DFT results

r2SCAN+rVV10 predicts that the (001) surface plane of β-tin (space group I4<sub>1</sub>/amd, tetragonal) has a work function Φ of 4.23 eV. Experimentally, Sn (β (white), I41/amd) has a work function of 4.42 eV (photoelectric).